{"compound": "ordered Rb0.25K0.75BrF", "space_group": "Amm2", "method": "r²SCAN", "mean nearest-neighbour (NN) distance of rubidium for a coordination number of 5 [Å]": 2.775}